Calculated properties

| Crystal | System | Functional | Remark | Change in adsorbate binding energy from the clean surface (positive = weakened, negative = strengthened) [eV] |
|---|---|---|---|---|
| CH<sub>2</sub>OH on MeCp-covered Rh(211) (MeCp coverage 1.7 nm⁻²) | lateral cell area: 1.78 nm² | optB88-vdW//rev-vdW-DF2 | the same calculation in rev-vdW-DF2 missed its lab check on clean surfaces; the layer has a lower arrangement that the search missed; the clean surface's cell may differ in width | 0.06 |
| HCO on C<sub>2</sub>H<sub>5</sub>-precovered Ru(0001) (4.9 C<sub>2</sub>H<sub>5</sub>/nm²) | lateral cell area: 1.02 nm² | rev-vdW-DF2 | this method missed its lab check on clean surfaces; an adsorbed state may be short-lived; the layer has a lower arrangement that the search missed; the search may have missed a lower arrangement of the layer | 0.08 |
| NH<sub>2</sub>NH on the Ir(111) surface at a hexafluoroacetylacetonate precoverage of 1.9 nm⁻² | 1.61 nm² cell, hfac: hexafluoroacetylacetonate | rev-vdW-DF2 | this method missed its lab check on clean surfaces; the clean surface's cell may differ in width | -0.24 |